First-principles data

r²SCAN molecular dynamics run on bare wurtzite ZnO(10-10), recoil ejection of O from the surface, kick along the outward normal to the O atom, which has 3 O-Zn bonds to the surface and is outermost, 1.34 nm² cell at 0 K, one trajectory after a recoil of 7.07 eV finished: attractive force drawing O back to the surface after 82.11 fs = 0.21 eV/Å